First-principles data

Zr2Sn (P63/mmc) | r2SCAN, harmonic | r2SCAN wavenumber of the lowest Γ-point optical phonon (negative when imaginary) 77 cm-1 | r2SCAN maximum zone-center phonon frequency without the nonanalytic correction 221 cm-1 | lowest cell-doubling phonon frequency (r2SCAN, negative if imaginary) 66 cm-1 | r2SCAN most negative phonon frequency (0 if no imaginary modes) 0 cm-1 | max. phonon freq. (r2SCAN) 221 cm-1 | average phonon frequency (r2SCAN) 146 cm-1
TlSiTe2 (P-42_1c, #114) | r2SCAN+rVV10 | net spin moment 0.00 μ_B/atom